compound & space group & system & method & remark & result \\
\hline
monoclinic S5Sc6 & C2/m, monoclinic & - & PBEsol & - & density of states within about 0.4 eV of the Fermi energy 0.487 states/eV per atom; Voigt–Reuss–Hill shear modulus 52.55 GPa; isotropic Young's modulus in the Voigt–Reuss–Hill (VRH) scheme 133.6 GPa; Hill-averaged Poisson ratio 0.271; isotropic aggregate VP 6.823 km s⁻¹; transverse acoustic velocity vT in polycrystalline form 3.823 km s⁻¹ \\
tetragonal Ca4Sr3(101) slab & I4/mmm, tetragonal & 9.0 Å film & r2SCAN+rVV10 & - & specific surface energy 0.5 J m-2 \\
orthorhombic Al5Fe6Mn & Cmmm, orthorhombic & - & PBEsol & - & wavenumber of the lowest-lying optical phonon at the Brillouin zone centre (negative if imaginary) 125.7 cm^-1 \\
hexagonal AgCuGa & P-6m2, hexagonal & substitutional Ge impurity at the Ga site, 1 in 12 & HSE06 & - & density of states within about 0.4 eV of the Fermi energy 0.244 states/eV per atom \\
monoclinic PtSi4Ti3 & Pm, monoclinic & substitutional W impurity at the Ti site (site 3 of 3), 1 in 12 & PBEsol & - & substitution energy E_sub 1.6 eV \\
trigonal Bi2Sb4SeTe8 & P3m1, trigonal & neutral Bi antisite on the Sb site (site 2 of 4), 45-atom cell, from the pure elements & HSE06+D3(BJ) & doubtful: it includes the strain energy of another functional's geometry & formation energy -0.5 eV \\
rhombohedral Ir3Sn2Ti2 & R3m, rhombohedral & - & PET-OMat-S (machine-learned potential) & doubtful: the cell is unstable against strain in DFT & Voigt–Reuss–Hill shear modulus 58.32 GPa; isotropic Young's modulus in the Voigt–Reuss–Hill (VRH) scheme 157.2 GPa; elastic tensor component C11 266.7 GPa; elastic tensor component C12 152.6 GPa; elastic tensor component C13 112.3 GPa; elastic tensor component C33 265.6 GPa \\
monoclinic strontium selenite(100) slab & P21/m, monoclinic & 8.4 Å film & PBEsol & - & calculated VBM–CBM gap 3.9 eV \\
Ni7Cu2 & P-62m & - & MACE-MPA-0 (machine-learned potential) & - & formation energy from the elements 0.1 eV/atom \\
tetragonal Al3MoRu4(100) slab & I4/mmm, tetragonal & 10.6 Å film & HSE06 & - & density of states within about 0.2 eV of the Fermi energy 0.373 states/eV per atom \\
trigonal BaGa2LaPd2 & P-3m1, trigonal & substitutional Au impurity at the Pd site, 1 in 8 & r2SCAN & - & lattice parameter a 4.508 Å; cell length c 8.577 Å; average distance from the dopant site to its 3 nearest neighbors 2.663 Å; ΔV/V (per-atom volumes) 0.509 % \\
orthorhombic GePtSc(001) slab & Pnma, orthorhombic & 3.7 Å film & PBEsol & - & E_vac − EF 3.3 eV \\
orthorhombic Mg6Sc6Ti2Zr & Fmmm, orthorhombic & - & PBEsol & - & formation energy from the elements 0.0 eV/atom \\
orthorhombic CuHgIS(010) slab & Pna21, orthorhombic & 4.2 Å film & r2SCAN & - & specific surface energy 0.2 J m-2 \\
HfTiN & P3m1 & O substituting for N, 1 in 9 & HSEsol & - & density of states within about 0.4 eV of the Fermi energy 0.508 states/eV per atom \\
orthorhombic HgO6PdRh2 & Cmmm, orthorhombic & substitutional As impurity at the O site (2-fold site), 1 in 18 & PBEsol & - & density of states within about 0.4 eV of the Fermi energy 0.627 states/eV per atom \\
La3Pt2Si4 & C2/m & (001) surface, 8.3 Å film & HSE06 & - & E_vac − EF 3.6 eV \\
tetragonal Pd2VZn(110) slab & P4/mmm, tetragonal & 3.9 Å film & r2SCAN & - & average nearest-neighbor distance ⟨dNN⟩ 2.538 Å; separation of the film's two opposite outermost atomic planes 2.030 Å; minimum nearest-neighbour distance 2.415 Å \\
orthorhombic In3La2MgZn4 & C222, orthorhombic & substitutional Hg impurity at the In site (4-fold site), 1 in 9 & SevenNet-l3i5 (machine-learned potential) & - & substitution energy E_sub 0.2 eV \\
monoclinic Al4GaN8Sc3 & Cm, monoclinic & - & HSE06 & - & lattice parameter a 21.07 Å; unit-cell edge length b 3.266 Å; cell length c 5.724 Å \\
orthorhombic AgAu2InMg2Y3(110) slab & Amm2, orthorhombic & 5.8 Å film & optPBE-vdW & doubtful: it includes the strain energy of another functional's geometry & specific surface energy 1.2 J m-2 \\
hexagonal Ga3RhSc2(10-10) slab & P63/mmc, hexagonal & 9.1 Å film & optB88-vdW & - & density of states within about 0.2 eV of the Fermi energy 0.590 states/eV per atom \\
monoclinic Pd2Sr2Zn3(110) slab & C2/m, monoclinic & 11.4 Å film & LDA & - & density of states within about 0.2 eV of the Fermi energy 0.466 states/eV per atom \\
TiGeO4 & P21212 & neutral Ti-on-Ge antisite, 24-atom cell, from the pure elements & PBEsol & - & formation energy -4.3 eV \\